Formula	Symmetry	System	Theory	Result
La2Pd6BSb	No. 166	-	DFT (r2SCAN)	V_zz at the La nucleus 2.56 ×10²¹ V/m²; EFG asymmetry (La) 0.00; absolute value of eQV_zz/h at the lanthanum nucleus 12.8 MHz; max. NQR freq. (La) 2.74 MHz; V_zz at the Pd nucleus 9.96 ×10²¹ V/m²; EFG asymmetry (Pd) 0.29
Mg3Rh3Ga	Cmmm	-	DFT (r2SCAN)	shortest Rh–Ga distance 2.52 Å; shortest Mg–Rh distance 2.63 Å
NaNbSe2	P63/mmc	-	DFT (r2SCAN)	elastic constant C11 140 GPa; elastic constant C12 42.4 GPa; elastic constant C13 33.8 GPa; elastic constant C33 119 GPa; elastic constant C44 39.4 GPa
FeNi3Pt12	P4/mmm	-	DFT (r2SCAN)	saturation magnetisation μ_0M_s 0.48 T; spin polarization of the density of states at the Fermi level -29 %
SrIr4Sn6	No. 121	Mössbauer hyperfine parameters of 119Sn	DFT (r2SCAN)	site-averaged isomer shift δ_IS (CaSnO3 or SnO2 reference) 1.77 mm/s
Cs2MgBr4	No. 139	-	r2SCAN+rVV10	V_zz at the Cs nucleus -0.39 ×10²¹ V/m²; EFG asymmetry (Cs) 0.00; absolute value of eQV_zz/h at the cesium nucleus 0.032 MHz; max. NQR freq. (Cs) 0.007 MHz; V_zz at the Mg nucleus -0.61 ×10²¹ V/m²; EFG asymmetry (Mg) 0.00
FeCoAl12	No. 38	-	DFT (r2SCAN)	Re(ε) at 633 nm -5.0; ε″(633 nm) 41
La6CoAg2	No. 14	-	DFT (r2SCAN)	shortest La–Co distance 2.66 Å; shortest La–Ag distance 3.13 Å